Computed values

4H-SiC (P63mc), Ga on Si's site next to Ga on Si's site, 4H polytype, charge -1, spin 1/2, on the hexagonal site of Si and the hexagonal site of Si, about Cs symmetry, nucleus: C with 4 Si at 1.88 to 1.89 Å, 6.15 Å from the atom with the most spin, mean of 2 alike
functional: r²SCAN on HSE06 geometries
remark: in a test radical the isotropic part was over 25% off the all-electron value
isotropic HFCC for ¹³C: 6.35 MHz
¹³C anisotropic hyperfine parameter b (A∥ = a + 2b): 2.72 MHz